First-principles data

Crystal	Space group	System	lab value	Method	Remark	Result
NiAs-type magnesium telluride	-	(10-10) surface plane, 18.3 Å film	bulk MgTe (phase not stated): band gap 3.49 eV	HSEsol	-	computed bandgap energy 1.77 eV
Al2Ti	Fm-3m	(111) surface, 14.2 Å film	-	DFT-PBE	doubtful: the cells may differ in a second way, such as a distortion that only some of them made, so their differences needn't come from the stated change	density of states within about 0.2 eV of the Fermi energy 1.182 states/eV per atom
ReMoS4	C2/m	-	-	PBE+D3(BJ)	-	mean interlayer spacing ⟨d⟩ 6.024 Å
PdNiGe2	Pmn21	(100) surface, 3.6 Å film	-	DFT-PBE	-	density of states within about 0.2 eV of the Fermi energy 0.550 states/eV per atom
CoIr	R-3m	(11-20) surface plane, 5.3 Å film	-	DFT-PBE	not the ground state	electron work function 4.84 eV
NbS2 (niobium disulphide)	R-3m	two-dimensional crystal, 3 layers	-	r2SCAN+rVV10	-	density of states within about 0.2 eV of the Fermi energy 0.553 states/eV per atom
TiN (titanium mononitride)	P63/mmc	(10-10) surface plane, 10.1 Å film	-	DFT-PBEsol	-	surface energy γ 2.50 J m⁻²
Al2InScN4	Imma	-	-	PET-MAD-S 1.6 (machine-learned potential)	-	volume 10.0 Å^3/atom